formula & system & theory & remark & Bader atomic charge of Sc [e] & Σq_Bader over the ligands [e] & outward atomic displacement of Sc [angstrom] & shortest Sc–surface bond length [angstrom] & number of unbroken bonds between the Sc atom and the surface \\
\hline
(111)-oriented bixbyite Sc$_{2}$O$_{3}$ with a clean surface & top Sc atom (originally bonded to 5 O) carrying 3 CF3COO (the surface has 3 H on its O atoms), surface area of 1.67 nm² per cell & r2SCAN+rVV10 & a state may be metastable & 2.07 & -2.49 & 0.09 & 1.88 & 3 \\